| Formula | Symmetry | Case | Functional | Remark | Result |
|---|---|---|---|---|---|
| Co<sub>2</sub>TiSn | P4/mmm | (001) surface plane | r²SCAN | - | surface formation energy 1.47 J m⁻² |
| Sm<sub>3</sub>SbO<sub>3</sub> | C2/m | - | HSE | 4f levels left out | calculated minimum vertical gap between the valence and conduction bands 1.46 eV |